Simulation summary

Y3InSe6 (021) (space group Cmc21) by r2SCAN+rVV10 → E_surf 0.7 J/m²
Ba3NbO6 (space group P1) by DFT-r2SCAN → volume 18 Å^3/atom
Li2BeGeSe4 (space group I-4) by DFT-r2SCAN → formation energy from the elements -0.9 eV/atom
Pt7Cu (space group Fm-3m) by the Boltzmann equation for a metal (on r2SCAN's electron-phonon coupling, with PBEsol's spin-orbit correction) → conduction-electron mean free path at room temperature calculated with r2SCAN plus any correction for spin-orbit interaction 5.3 nm, phonon contribution to the electrical resistivity at room temperature 14.22 μΩ·cm, line resistivity at 8 nm linewidth and 300 K (square cross-section, r2SCAN with any spin-orbit coupling correction) 22.4 μΩ·cm, electron transport relaxation time τ_tr at room temperature (Drude model, r2SCAN, incl. any SOC correction) 9.2 fs, resistivity anisotropy ρ_max/ρ_min (r2SCAN, with any spin-orbit correction) 1.00, ρ_ph(300 K) along the best-conducting direction (r2SCAN, SOC-corrected where applicable) 14.22 μΩ·cm
CaCoF6 (space group R-3) by r2SCAN+U (remark: the magnetic order is undecided) → highest magnetic moment on any atom 0.89 Bohr magnetons, saturation magnetic polarisation J_s 0.11 T, E(lowest non-FM order) − E(FM) 0.0 meV per magnetic atom
ordered CuInSe0.5S1.5 (space group C2) by HSE06 with independent particles → HSE06 high-frequency dielectric constant in the independent-particle approximation 6.44, HSE06 absorption coefficient at 248 nm 43.56 per μm
Sc3Sb2Se (space group Immm) by a learned potential, harmonic, on a structure that the potential relaxed and DFT didn't → frequency of the softest zone-centre optic mode with a machine-learning interatomic potential (negative when imaginary) 60 cm⁻¹, highest zone-centre mode wavenumber from an ML force field neglecting LO/TO splitting 253 cm⁻¹, lowest cell-doubling zone-boundary phonon frequency (MLIP, imaginary modes shown as negative) 47 cm⁻¹, largest imaginary phonon frequency from a machine-learning potential (given as negative, 0 if none) 0 cm⁻¹, maximum phonon frequency (machine-learning potential) 253 cm⁻¹, average vibrational frequency calculated with a machine-learned force field 157 cm⁻¹
RbScS2 (space group P63/mmc) by DFT-r2SCAN → total magnetic moment per atom 0.0 μB/atom
Tm6CoTe2 (space group P-62m) by r2SCAN, with independent particles → k (film, λ = 365 nm) 2.11, film refractive index at 365 nm 2.37
CrZn5 (space group Cmmm) by DFT-r2SCAN → density 7.39 g/cc, signed distance to the hull of all other phases (positive above) 53 meV/atom, E_coh 1.80 eV/atom, DOS at the Fermi level 0.32 per eV per atom
Bi2NiTcO6 (space group C2/c) by r2SCAN+U (remark: the magnetic order is undecided) → total magnetic moment per atom 0.1 μB/atom
orthorhombic calcium titanate (space group Pnma) by Boltzmann equation in the hybrid HSE06 → proportion of lattice thermal conductivity due to interband phonon tunnelling at room temperature (Boltzmann transport, HSE06) 46.00 %, κ_L anisotropy (max/min) at room temperature from the HSE06 phonon BTE 1.11, κ_L along the lowest-κ direction at room temperature (HSE06, BTE) 2.89 W m⁻¹ K⁻¹, mean relative phonon linewidth at room temperature (BTE, HSE06) 7.20 %, HSE06 lattice thermal conductivity κ_lat at room temperature, averaged over x, y and z 3.02 W m⁻¹ K⁻¹; vs experiment: thermal conductivity 4.7 W/(m K) (298 K)
AgHg2BS4 (110) (space group Pmn21) by r2SCAN+rVV10 → ionization potential 5.7 eV
CuCd2BSe4 (110) (space group I-4) by DFT-r2SCAN → E_surf 0.7 J/m²
SrReN3 (space group P21/c) by G0W0 with spin-orbit coupling → calculated energy band gap 2.6 eV
LaF3 (space group P63/mmc), element: F by r2SCAN-L → derivative of the ¹⁹F shielding constant σ with respect to volumetric strain 0.22 ppm per %, largest NMR shielding tensor span among fluorine-19 sites 160 ppm
Ca3GdTe4 (01-15) (space group R-3m) by DFT-r2SCAN → workfunction 2.6 eV
ZnCN2 (space group I-42d) by DFT-HSE06 → calculated smallest valence-to-conduction band separation at the same k-point 5.24 eV, density 3.26 g/cc, signed distance to the hull of all other phases (positive above) -85 meV/atom
CaHfN2 (space group R-3m) by derived from AMSET without the carriers' screening of phonons (r2SCAN's bands fitted to HSE06's, with spin-orbit coupling), and from the phonons' Boltzmann equation (r2SCAN) → n-type zT_max at 600 K with κ_lat extrapolated from 300 K 0.096
ordered Mg0.5Zn0.5S (space group Pna21) by r2SCAN+rVV10 → total magnetic moment per atom 0.0 μB/atom
K3SiTe3 (space group C2/m) by r2SCAN+rVV10 → total magnetic moment per atom 0.0 μB/atom
Hf4PdC3 (space group P63/mmc), temperature: 300, grain: 20 by r2SCAN+rVV10 (remark: without scattering by electrons; metallic, and in good metals electrons carry most of the heat; the lattice part leaves out scattering by electrons, so may be too high) → lattice thermal conductivity along the most conductive direction at room temperature (BTE, r2SCAN) 9.71 W m⁻¹ K⁻¹, direction-averaged phonon thermal conductivity of the isotopically pure crystal at room temperature from the Boltzmann transport equation with r2SCAN 7.98 W m⁻¹ K⁻¹, aa component of the lattice thermal conductivity tensor at room temperature (BTE with r2SCAN force constants) 9.71 W m⁻¹ K⁻¹, κ_ph(300 K) parallel to b from the Peierls–Boltzmann equation at the r²SCAN level 9.71 W m⁻¹ K⁻¹, lattice contribution to the c-axis thermal conductivity at room temperature from Boltzmann transport theory at the r2SCAN level 3.72 W m⁻¹ K⁻¹
BiZnO3 (space group R3) by DFT-r2SCAN → lattice thermal conductivity along the most conductive direction at room temperature (BTE, r2SCAN) 2.04 W m⁻¹ K⁻¹
ordered MgSe0.8S0.2 (space group Immm), temperature: 300 by Boltzmann equation in the hybrid HSE06 → HSE06-BTE ⟨κ_l⟩ at room temperature 5.17 W m⁻¹ K⁻¹, κ_L along the lowest-κ direction at room temperature (HSE06, BTE) 4.72 W m⁻¹ K⁻¹, κ_L anisotropy (max/min) at room temperature from the HSE06 phonon BTE 1.22, mean relative phonon linewidth at room temperature (BTE, HSE06) 3.70 %, proportion of lattice thermal conductivity due to interband phonon tunnelling at room temperature (Boltzmann transport, HSE06) 7.10 %
Ca2LaSbO6 (space group P21/c) by DFT-r2SCAN → formation energy from the elements -2.9 eV/atom
NaAgPdSe2 (space group Cmc21) by DFT-r2SCAN → formation energy from the elements -0.6 eV/atom
Li3CuF6 (11-20) (space group R-3) by DFT-r2SCAN → E_surf 0.4 J/m²
Gd7Ir2Se2 (space group Imm2), (021) surface by DFT-r2SCAN → E_surf 0.9 J/m²
Cd3BeSe4 (space group P-43m) by PBEsol, with HSE06's band energies → relative contribution of acoustic phonons to the resistivity for conduction electrons, to the nearest 5 per cent 0.00 %, momentum relaxation time τ_m of electrons 53 fs, electron mobility along the highest-mobility axis (full matrix elements) 600 cm²/Vs, abs(S) at n_e = 10¹⁸ cm⁻³ (same model) 230 uV/K, HSE06 electron DOS effective mass 0.15 m_e, weighted electron mobility μ(m*_DOS/m_e)^(3/2) 34 cm²/Vs
Zr4Co7Si6 (space group Im-3m) by DFT-r2SCAN → density 6.89 g/cc, signed distance to the hull of all other phases (positive above) 22 meV/atom, E_coh 5.64 eV/atom, DOS at the Fermi level 0.35 per eV per atom
KCdAuSe2 (space group Cmme) by r2SCAN+rVV10 → formation energy from the elements -0.8 eV/atom
DyZn (110) (space group Pm-3m) by DFT-r2SCAN → workfunction 3.6 eV